* Li₃Ba₄SiP₂ (No. 160): r2SCAN meta-GGA ΔHf -0.76 eV/atom
* (110)-oriented Heusler Ni₂ZrGa surface (No. 225), spin polarisation off: r2SCAN meta-GGA specific surface energy 1.66 J m-2
* B₄O₅Cl₂ (No. 5): r2SCAN+rVV10 net magnetization 0.00 μB per atom
* complex of a 4-fold coordinated vacancy with neighboring Ti and Al atoms in Y₂O₃ for Δμ(O) = −2 eV: r2SCAN (Freysoldt) thermal trap depth of the first electron 1.98 eV, defect correlation energy U 0.494 eV